Formula; Space group; Method; Reflectance at 450 nm [%]; Reflectance at 550 nm [%]; Reflectance at 633 nm [%]; Reflectance at 650 nm [%]
Ca4Pd3Si; Pmm2; DFT-r2SCAN; 47; 53; 53; 52
cubic LiEu4B3N6; Im-3m, no. 229; DFT-r2SCAN; 10; 10; 15; 16
Sc4Ni2RuGa; R-3m; DFT-r2SCAN; 43; 41; 38; 38
V2Co2Ir2ZnAl; P-4m2; DFT-r2SCAN; 58; 61; 54; 54
rhombohedral Bi6SbO12; R-3, no. 148; DFT-r2SCAN; 19; 17; 15; 15
rhombohedral Sc4RhPt2; R-3m, no. 166; DFT-r2SCAN; 34; 48; 53; 55
monoclinic ScNb2C2; C2/c, no. 15; DFT-r2SCAN; 42; 46; 49; 50
tetragonal BaLaGa; P4/nmm, no. 129; DFT-r2SCAN; 63; 51; 50; 51
Y4AlSe2S; P2/m; DFT-r2SCAN; 33; 37; 42; 43
cubic MgTiRuRh; F-43m, no. 216; DFT-r2SCAN; 53; 51; 47; 48
tetragonal Sr2PtAl7; P-4m2, no. 115; DFT-r2SCAN; 59; 60; 61; 60
Ag3ZnGa7; C2/m; DFT-r2SCAN; 77; 78; 78; 77
tetragonal NiIrPt6; I4/mmm, no. 139; DFT-r2SCAN; 71; 75; 75; 76
Ti2Zn3In3; Pmmm; DFT-r2SCAN; 41; 50; 52; 52
Ba2SrAl2Si2; Immm; DFT-r2SCAN; 44; 40; 43; 43
rhombohedral Zr6AlN; R-3, no. 148; DFT-r2SCAN; 50; 51; 55; 55